PoAl2S4 [I4/m] / PET-MAD-S 1.6 (machine-learned potential) / modulus of rigidity (Hill average) 21.33 GPa / Hill-averaged Young's modulus 48.84 GPa / C11 52.02 GPa / C12 -9.21 GPa / C13 11.53 GPa / C33 97.06 GPa
CuP2 [P21/c] / PET-MAD-S 1.6 (machine-learned potential) / ΔE_f -0.2 eV/atom; vs experiment: formation enthalpy = -0.419 eV/atom (298 K)
Ti3Pt2PdIn2Al [Amm2] / PBEsol+DMFT / maximum dynamically screened moment of a d shell in the paramagnetic state 0.345 Bohr magnetons / highest instantaneous on-site magnetic moment of the d electrons 1.648 Bohr magnetons / QP mass enhancement 1.363
TiMnPt2 [I4/mmm] / BEEF-vdW / N(E) within ~0.4 eV of E_F 0.766 states/eV per atom / spin polarization near the Fermi level -45.20 % / maximum local spin moment 3.492 Bohr magnetons
Ca2AlNbO6 [Fm-3m] / r2SCAN+D3(BJ)-ATM / mean electronic dielectric constant ε_∞ 4.248 / mean long-wavelength refractive index 2.061 / Δn (n_e − n_o) 0.000
TaGa [Cmcm] / BEEF-vdW / cell volume per atom 17 A^3/atom
Zn2Hg2SeS2Te [Pm] / r2SCAN+rVV10 (remark: doubtful: it includes the strain energy of another functional's geometry) / ΔE_f -0.5 eV/atom
Na2PdS2 [Immm] / r2SCAN / cell volume per atom 20 A^3/atom